Crystal  System  Theory  Remark  Result
a 3-atom Sn cluster on bare wurtzite ZnO(10-10)  lowest form found, unreacted with the surface  PBEsol  the same calculation in r2SCAN+rVV10 missed its lab check; the program warned about an electronic state  Eb/n relative to isolated gas-phase atoms (positive = bound) 3.31 eV
monolayer WS₂ with an adsorbed Nb_4 cluster  most stable cluster geometry obtained, surface reaction not included  PBEsol  the same calculation in r2SCAN+rVV10 missed its lab check; the program warned about an electronic state  Eb/n relative to isolated gas-phase atoms (positive = bound) 5.01 eV
manganese cluster (n = 6) on a bare InP(110) substrate  most stable cluster geometry obtained, surface reaction not included  r2SCAN+rVV10  this method missed its lab check; a larger cell may hold a lower, longer shape; rests on an intact structure that is metastable against reacting with the surface; the flat form isn't level  Eb/n relative to isolated gas-phase atoms (positive = bound) 2.72 eV
6-atom palladium cluster on an unsupported MoS₂ monolayer with one out of 16 upper-layer S atoms missing  most stable cluster geometry obtained, surface reaction not included  HSE06+D3(BJ)//r2SCAN+rVV10  the same calculation in r2SCAN+rVV10 missed its lab check  Eb/n relative to isolated gas-phase atoms (positive = bound) 2.96 eV
a 4-atom Mo cluster on hydroxylated monoclinic HfO2(-111), with 2.3 terminal OH and 2.3 bridging OH per nm²  lowest form found, unreacted with the surface  HSE06+D3(BJ)//r2SCAN+rVV10  the same calculation in r2SCAN+rVV10 missed its lab check; rests on an intact structure that is metastable against reacting with the surface  Eb/n relative to isolated gas-phase atoms (positive = bound) 3.11 eV; E_2 + E_2 − EN (adsorbed clusters, N the total number of atoms) 2.52 eV
a 4-atom Bi cluster on bare GaAs(110)  lowest form found, unreacted with the surface  r2SCAN+rVV10 in VASP  this method missed its lab check  Eb/n relative to isolated gas-phase atoms (positive = bound) 2.56 eV
supported Mo_2 cluster on bare m-ZrO₂(1̄11)  most stable cluster geometry obtained, surface reaction not included  HSE06+D3(BJ)//r2SCAN+rVV10  the same calculation in r2SCAN+rVV10 missed its lab check  Eb/n relative to isolated gas-phase atoms (positive = bound) 2.66 eV
Sn_3/θ-TaN(0001):NH (1 ML, on the next N sites)  most stable cluster geometry obtained, surface reaction not included  PBEsol  the same calculation in r2SCAN+rVV10 missed its lab check; the program warned about an electronic state; an idealized termination  Eb/n relative to isolated gas-phase atoms (positive = bound) 2.40 eV